DFT results

Crystal	Space group	Functional	Result
ScAgLi2	Fm-3m	SevenNet-l3i5 (machine-learned potential)	Hill shear modulus 7.66 GPa; E_Hill 21.74 GPa; elastic constant C11 45.30 GPa; elastic constant C12 44.67 GPa; elastic constant C44 24.04 GPa; Hill-averaged Poisson ratio 0.419
Mg3Al	I4/mmm	r2SCAN	optical reflectivity at a wavelength of 589 nm 86.07 %; refractive index at 589 nm 1.278; imaginary part of the refractive index at 589 nm 5.614; refractive index at 193 nm 0.132; imaginary part of the refractive index at 193 nm 1.671